Calculated properties

monoclinic hafnium oxide, oxygen-site carbon paired with hafnium-site tantalum, charge +2, spin 1/2, on the O site with 3 Hf at a mean 2.08 Å, about C1 symmetry, nucleus: Hf with 6 O at 2.06 to 2.24 Å and 1 C at 2.28 Å, 2.28 Å from the atom with the most spin
functional: DFT-HSE06
remark: hardly checked against measurements for such a metal; the isotropic part lacks core polarization
¹⁷⁷Hf HFC principal value Aii (lowest in magnitude): -11.6 MHz
hafnium-177 hyperfine interaction tensor eigenvalue with the middle absolute value: -13.7 MHz
largest-magnitude principal value of the ¹⁷⁷Hf hyperfine tensor: -14.9 MHz